compound; space group; system; functional; result; measured
Ag8Ge; I4/mmm; -; vdW-DF-cx; volume 16.9 Å³ per atom; -
Te; P3121; at 2 GPa; r2SCAN; "lattice constant a 4.368 Å; lattice constant c 5.953 Å; density 6.463 g/cm³; mean distance to the nearest neighbour 2.864 Å; shortest distance from Te to its first shell of neighbours 2.864 Å; longest distance from Te to its first shell of neighbours 2.864 Å"; "Te (A8, P3121) at ambient pressure: a = 4.456, c = 5.927 Å (298 K); Te (hexagonal-rhombohedral, metallic, P3121) at ambient pressure: density 6.24 g/cm³"